* KMn(SO₄)₂ in No. 2: r2SCAN+U hole mass 9° off the (010) normal 1.1 m_0, mh* (7° from a) 4.9 m_0
* K6Po2Se in Immm: r2SCAN+rVV10 hole effective mass along the a axis 3.1 m_0, hole effective mass along the c axis 21 m_0, hole effective mass along the b axis 28 m_0
* Pu₂O₂(CN₂) in No. 164: r²SCAN mh* (ab plane) 13 m_0
* HgOsCl₆ in No. 15: r2SCAN+rVV10 effective mass of holes in the [101] direction 0.39 m_0, hole effective mass along the b axis 46 m_0
* Zn₃Fe₂O₇ in No. 36: r2SCAN+U hole effective mass along the a axis 2.0 m_0, hole effective mass along the c axis 2.2 m_0, hole effective mass along the b axis 6.8 m_0
* Ac(NO₃)(OH)₂ in No. 4: r2SCAN+rVV10 hole effective mass along the a axis 2.3 m_0, hole effective mass along the b axis 2.4 m_0
* CsH₂PO₃Se in No. 8: r²SCAN mh* (2° from a) 3.3 m_0, hole effective mass along the b axis 3.8 m_0, hole eff. mass (2° from ab-plane normal) 29 m_0
* SnVF4 in Cmmm: r2SCAN+U hole effective mass along the b axis 2.9 m_0, hole effective mass along the c axis 3.4 m_0
* Li2TlLaBr6 in R3: r2SCAN+rVV10 mh* (ab plane) 2.8 m_0, hole effective mass along the c axis 4.8 m_0
* CsRbTlSb in No. 44: r2SCAN+rVV10 hole effective mass along the a axis 0.53 m_0, hole effective mass along the c axis 0.54 m_0, hole effective mass along the b axis 2.4 m_0
* NaTl3Nb4O9(PO4)2 in Ama2: r²SCAN hole effective mass along the a axis 6.2 m_0, hole effective mass along the b axis 10 m_0, hole effective mass along the c axis 16 m_0
* Mg3CrH8 in P212121: r²SCAN hole effective mass along the a axis 2.5 m_0, hole effective mass along the c axis 5.2 m_0, hole effective mass along the b axis 12 m_0
* Li₃CeBi₂ in No. 164: r²SCAN mh* (ab plane) 1.5 m_0, hole effective mass along the c axis 0.27 m_0
* Rb₄Fe₂S₅ in No. 2: r2SCAN+rVV10 hole effective mass along the a axis 3.5 m_0
* C₁₅H₁₈Cl₂O in No. 5: r2SCAN+rVV10 hole effective mass along the b axis 5.5 m_0, hole mass 2° off [101] 9.9 m_0, hole effective mass at 27° from the c axis 36 m_0
* BaTmFe₄O₇ in No. 4: r2SCAN+U hole effective mass along the b axis 17 m_0, mh* (12° from a) 44 m_0
* Ag3Hg2In3Te8 in P-4: r2SCAN+rVV10 mh* (ab plane) 0.49 m_0, hole effective mass along the c axis 0.43 m_0
* double perovskite Ca₂LuTaO₆: r²SCAN hole eff. mass (10° from ab-plane normal) 1.1 m_0, hole effective mass along the b axis 4.0 m_0, mh* (10° from a) 5.0 m_0
* CoTeBr in No. 160: r2SCAN+rVV10 mh* (ab plane) 2.3 m_0, hole effective mass along the c axis 9.2 m_0
* Ca₃FeCl₈ in No. 21: r2SCAN+U+rVV10 hole effective mass along the c axis 6.1 m_0, hole effective mass along the a axis 11 m_0
* KSn₂VF₈ in No. 2: r2SCAN+U+rVV10 hole mass 2° off [110] 10 m_0
* Ca2AgWO6 in P21/c: r²SCAN mh* (4° from a) 2.2 m_0, hole effective mass along the b axis 2.4 m_0, hole eff. mass (4° from ab-plane normal) 8.4 m_0
* RbTaTeO₆ in No. 74: r²SCAN hole effective mass along the b axis 1.1 m_0, hole effective mass along the c axis 4.9 m_0, hole effective mass along the a axis 8.4 m_0
* SrAu₂S₂ in No. 141: r2SCAN+rVV10 mh* (ab plane) 0.46 m_0, hole effective mass along the c axis 2.2 m_0